{"compound": "IrCo4Ni", "space_group": "P3m1", "method": "DFT-PBEsol", "unit-cell edge length a [Å]": 2.554, "length of lattice vector c [Å]": 11.98, "density [g cm⁻³]": 11.94, "mean nearest-neighbour (NN) spacing [Å]": 2.451}
{"compound": "CoNi2Ga", "space_group": "P4/mmm", "method": "DFT-PBEsol", "unit-cell edge length a [Å]": 3.513, "length of lattice vector c [Å]": 3.570, "density [g cm⁻³]": 9.271, "mean nearest-neighbour (NN) spacing [Å]": 2.484}
{"compound": "La2Ir3CuGa4", "space_group": "P-4m2", "method": "DFT-r2SCAN", "unit-cell edge length a [Å]": 4.246, "length of lattice vector c [Å]": 10.45, "density [g cm⁻³]": 10.55, "mean nearest-neighbour (NN) spacing [Å]": 2.657, "shortest La–X distance (X in the first shell) [Å]": 3.237, "longest La bond length in the first coordination shell [Å]": 3.368}
{"compound": "Cd4MgHgBe2Te8", "space_group": "Imm2", "method": "DFT-HSE06", "unit-cell edge length a [Å]": 8.875, "b lattice parameter [Å]": 8.942, "length of lattice vector c [Å]": 12.72, "density [g cm⁻³]": 5.638, "mean nearest-neighbour (NN) spacing [Å]": 2.637, "shortest Te–X distance (X in the first shell) [Å]": 2.487}
{"compound": "lead metaantimonate", "space_group": "P-31m", "system": "(0001) biaxial strain, ε = -4.5%", "experiment": "unstrained PbSb2O6 (PbSb2O6 type, P-31m): a = 5.3, c = 5.37 Å", "method": "DFT-r2SCAN", "unit-cell edge length a [Å]": 5.079, "length of lattice vector c [Å]": 5.692, "density [g cm⁻³]": 7.140, "mean nearest-neighbour (NN) spacing [Å]": 2.032, "shortest Sb–X distance (X in the first shell) [Å]": 1.968, "longest Sb bond length in the first coordination shell [Å]": 1.968}
{"compound": "Ru3Ni5", "space_group": "Cmmm", "method": "DFT-r2SCAN", "unit-cell edge length a [Å]": 7.202, "b lattice parameter [Å]": 7.218, "length of lattice vector c [Å]": 3.600, "density [g cm⁻³]": 10.59, "mean nearest-neighbour (NN) spacing [Å]": 2.534}
{"compound": "Sb2S3", "space_group": "R-3c", "system": "at 1 GPa", "experiment": "Sb2S3 (black, Pnma) at ambient pressure: density 4.64 g/cm³ (298 K)", "method": "DFT-HSE06", "unit-cell edge length a [Å]": 7.507, "length of lattice vector c [Å]": 16.72, "density [g cm⁻³]": 4.146, "mean nearest-neighbour (NN) spacing [Å]": 2.537, "shortest Sb–X distance (X in the first shell) [Å]": 2.537, "longest Sb bond length in the first coordination shell [Å]": 3.051}
{"compound": "Mg2Zn3S4Se", "space_group": "I-4m2", "method": "DFT-PBEsol", "unit-cell edge length a [Å]": 3.894, "length of lattice vector c [Å]": 27.84, "density [g cm⁻³]": 3.554, "mean nearest-neighbour (NN) spacing [Å]": 2.377}
{"compound": "Nb3W4Mo", "space_group": "P4/mmm", "system": "-3% uniaxial strain along [110]", "method": "DFT-r2SCAN", "unit-cell edge length a [Å]": 3.188, "length of lattice vector c [Å]": 12.96, "density [g cm⁻³]": 14.01, "mean nearest-neighbour (NN) spacing [Å]": 2.723, "shortest Mo–X distance (X in the first shell) [Å]": 2.700, "longest Mo bond length in the first coordination shell [Å]": 2.785}
{"compound": "Cu2ScAlO4", "space_group": "R-3m", "method": "DFT-r2SCAN", "unit-cell edge length a [Å]": 3.031, "length of lattice vector c [Å]": 68.54, "density [g cm⁻³]": 4.805, "mean nearest-neighbour (NN) spacing [Å]": 1.889}
{"compound": "Y2OIBr", "space_group": "C2/m", "method": "r2SCAN+D3(BJ)", "unit-cell edge length a [Å]": 20.64, "b lattice parameter [Å]": 3.956, "length of lattice vector c [Å]": 6.733, "density [g cm⁻³]": 4.851, "mean nearest-neighbour (NN) spacing [Å]": 2.531, "cell angle beta (conventional cell) [deg]": 93.92}
{"compound": "NbWMoSe6", "space_group": "Cm", "system": "(010) biaxial strain, ε = -3%", "method": "r2SCAN+D3(BJ)", "unit-cell edge length a [Å]": 12.51, "b lattice parameter [Å]": 3.403, "length of lattice vector c [Å]": 9.765, "density [g cm⁻³]": 7.875, "mean nearest-neighbour (NN) spacing [Å]": 2.517, "shortest Mo–X distance (X in the first shell) [Å]": 2.516}
{"compound": "Au2InSb", "space_group": "Pm", "method": "DFT-r2SCAN", "unit-cell edge length a [Å]": 4.133, "b lattice parameter [Å]": 3.953, "length of lattice vector c [Å]": 5.582, "density [g cm⁻³]": 11.85, "mean nearest-neighbour (NN) spacing [Å]": 2.803}
{"compound": "C6H12Se2", "space_group": "P-1", "system": "external pressure of 1.5 GPa", "method": "HSE06+D3", "unit-cell edge length a [Å]": 4.277, "b lattice parameter [Å]": 9.232, "length of lattice vector c [Å]": 10.66, "density [g cm⁻³]": 2.122, "mean nearest-neighbour (NN) spacing [Å]": 1.183, "shortest C–X distance (X in the first shell) [Å]": 1.087}
{"compound": "Fe8Ag", "space_group": "I4/mmm", "system": "in the ferromagnetic phase", "method": "DFT-r2SCAN", "unit-cell edge length a [Å]": 8.678, "length of lattice vector c [Å]": 2.980, "density [g cm⁻³]": 8.206, "mean nearest-neighbour (NN) spacing [Å]": 2.456}
{"compound": "Ag3AuC4N4S4", "space_group": "P1", "method": "DFT-PBEsol", "unit-cell edge length a [Å]": 5.966, "b lattice parameter [Å]": 6.048, "length of lattice vector c [Å]": 7.965, "density [g cm⁻³]": 4.394, "mean nearest-neighbour (NN) spacing [Å]": 1.510}
{"compound": "Ca4Mn3Zn", "space_group": "Pmm2", "method": "DFT-r2SCAN", "unit-cell edge length a [Å]": 4.074, "b lattice parameter [Å]": 4.601, "length of lattice vector c [Å]": 11.82, "density [g cm⁻³]": 2.926, "mean nearest-neighbour (NN) spacing [Å]": 2.951, "shortest Zn–X distance (X in the first shell) [Å]": 2.666}
{"compound": "Ti5In2", "space_group": "C2/m", "system": "-1% uniaxial strain along [001]", "method": "DFT-r2SCAN", "unit-cell edge length a [Å]": 9.832, "b lattice parameter [Å]": 3.930, "length of lattice vector c [Å]": 6.614, "density [g cm⁻³]": 6.127, "mean nearest-neighbour (NN) spacing [Å]": 2.839, "shortest Ti–X distance (X in the first shell) [Å]": 2.820}
{"compound": "CoPt3Al12", "space_group": "P4/mmm", "system": "(001) biaxial strain, ε = -0.75%", "method": "DFT-r2SCAN", "unit-cell edge length a [Å]": 3.831, "length of lattice vector c [Å]": 15.52, "density [g cm⁻³]": 7.054, "mean nearest-neighbour (NN) spacing [Å]": 2.684, "shortest Pt–X distance (X in the first shell) [Å]": 2.709, "longest Pt bond length in the first coordination shell [Å]": 2.797}
{"compound": "Cd2Hg4Se3S3", "space_group": "P1", "method": "DFT-r2SCAN", "unit-cell edge length a [Å]": 7.401, "b lattice parameter [Å]": 7.401, "length of lattice vector c [Å]": 7.409, "density [g cm⁻³]": 6.816, "mean nearest-neighbour (NN) spacing [Å]": 2.583}
{"compound": "ScCu2O4", "space_group": "I41/a", "method": "DFT-r2SCAN", "unit-cell edge length a [Å]": 5.443, "length of lattice vector c [Å]": 9.372, "density [g cm⁻³]": 5.646, "mean nearest-neighbour (NN) spacing [Å]": 1.917}
{"compound": "Mg2Hg2ZnTe5", "space_group": "I-4m2", "system": "(001) biaxial strain, ε = -1%", "method": "DFT-r2SCAN", "unit-cell edge length a [Å]": 4.510, "length of lattice vector c [Å]": 32.60, "density [g cm⁻³]": 5.775, "mean nearest-neighbour (NN) spacing [Å]": 2.765, "shortest Te–X distance (X in the first shell) [Å]": 2.688, "longest Te bond length in the first coordination shell [Å]": 2.837}
{"compound": "Co3CuNi4", "space_group": "P2/m", "method": "DFT-PBEsol", "unit-cell edge length a [Å]": 4.913, "b lattice parameter [Å]": 3.483, "length of lattice vector c [Å]": 5.457, "density [g cm⁻³]": 9.387, "mean nearest-neighbour (NN) spacing [Å]": 2.424, "cell angle beta (conventional cell) [deg]": 115.8}
{"compound": "Ag2ZnSiSSe3", "space_group": "Cm", "system": "(001) biaxial strain, ε = +2.4%", "method": "DFT-r2SCAN", "unit-cell edge length a [Å]": 11.10, "b lattice parameter [Å]": 8.438, "length of lattice vector c [Å]": 8.160, "density [g cm⁻³]": 5.027, "mean nearest-neighbour (NN) spacing [Å]": 2.342, "shortest Se–X distance (X in the first shell) [Å]": 2.248}